First-principles data

According to optB86b-vdW, V_Co× in HfCoAs (Pnma) (24-atom cell, μi = μi(pure element)) (remark: doubtful: it includes the strain energy of another functional's geometry) has a formation energy E_f of 0.93 eV. According to BEEF-vdW, V_Ga× (site 3 of 3) in MgLa2Au3Ga4 (P-4m2) (30-atom cell, μi = μi(pure element)) (remark: doubtful: it includes the strain energy of another functional's geometry) has a formation energy E_f of 0.95 eV. At the r²SCAN+SOC level, V_Ir× in Sr2Ir2GaSi (P4mm) (24-atom cell, μi = μi(pure element)) shows a formation energy E_f of 1.83 eV. According to DFT-r2SCAN, V_La× (next to 2 P, 1 Sn and 3 Te) in La4SnPTe2 (P2/m) (32-atom cell, μi = μi(pure element)) has a formation energy E_f of 3.73 eV. At the DFT-HSE06 level, V_Ge× (9-fold site) in LaRh6Ge4 (P-6m2) (33-atom cell, μi = μi(pure element)) (remark: doubtful: it includes the strain energy of another functional's geometry) shows a formation energy E_f of 4.64 eV. At the PET-OMAD-S (machine-learned potential) level, Se_Sn× (site 1 of 2) in TaSn3Se8 (P-3m1) (36-atom cell, μi = μi(pure element)) (remark: doubtful: it includes the strain energy of another functional's geometry) shows a formation energy E_f of 1.37 eV. According to DFT-r2SCAN, Pt_Pd× in Ti2Pt3Pd3 (P63/mmc) (48-atom cell, μi = μi(pure element)) has a formation energy E_f of -0.27 eV. At the MACE-MPA-0 (machine-learned potential) level, V_Se× in Pb4S3Se (P2/m) (32-atom cell, μi = μi(pure element)) (remark: doubtful: it includes the strain energy of another functional's geometry) shows a formation energy E_f of 1.93 eV. According to DFT-HSE06, a neutral Si vacancy (5-fold site) in Pt2GeSi2 (P-1) (30-atom cell, from the pure elements) (remark: doubtful: it includes the strain energy of another functional's geometry) has a formation energy E_f of 1.96 eV. At the DFT-HSE06 level, Nb_i× in KBa3Nb4O12 (P4/mmm) (40-atom cell, μi = μi(pure element)) (remark: doubtful: it includes the strain energy of another functional's geometry) shows a formation energy E_f of 6.66 eV. At the DFT-PBEsol level, a neutral Ge vacancy in Ni9Al2Ge (P4/mmm) (48-atom cell, from the pure elements) shows a formation energy E_f of 3.42 eV. According to DFT-HSE06, a neutral S vacancy (site 2 of 2) in Cd3Zn3S4Se2 (P-4m2) (24-atom cell, from the pure elements) (remark: doubtful: it includes the strain energy of another functional's geometry) has a formation energy E_f of 2.98 eV. At the DFT (LDA) level, a neutral Te-on-S antisite in Pb6S2Se3Te (P-3m1) (48-atom cell, from the pure elements) (remark: doubtful: it includes the strain energy of another functional's geometry) shows a formation energy E_f of 0.30 eV. According to DFT-PBEsol, V_C× in Ti4CSb2P (P-3m1) (32-atom cell, μi = μi(pure element)) has a formation energy E_f of 2.59 eV. According to mBEEF, Cu_i× in CuI2O6 (P21/m) (36-atom cell, μi = μi(pure element)) (remark: doubtful: it includes the strain energy of another functional's geometry) has a formation energy E_f of 1.19 eV. According to DFT-r2SCAN, a neutral Ag vacancy (5-fold site) in LaAg2Al2 (P4/nmm) (40-atom cell, from the pure elements) has a formation energy E_f of 1.07 eV.